Simulation summary

- Zr3SnS8 (Imm2): GFN1-xTB (tight binding) (remark: doubtful: it relaxed to a cell whose proportions differ from the given one's by over 8%) near-Fermi-level density of states (DOS, window half-width ≈ 0.4 eV) 0.433 states/eV per atom
- LaMnSi$_{2}$ (Cmcm, #63), -2% biaxial strain parallel to (100): PET-OMat-S (machine-learned potential) ΔE vs. the undeformed cell 8.787 meV per atom, ⟨σ$_{∥}$⟩ (tension positive) -3.981 GPa
- HfO$_{6}$Sr$_{2}$Zr (I4/m, #87): MACE-MPA-0+D3(BJ) (machine-learned potential) atomic volume 13.9 Å³/atom
- Bi3SbSe6, sheet, +2% uniaxial strain in its plane, at right angles to a shortest lattice vector, other dimensions held: PBE0@PBE (remark: doubtful) electron affinity χ 4.71 eV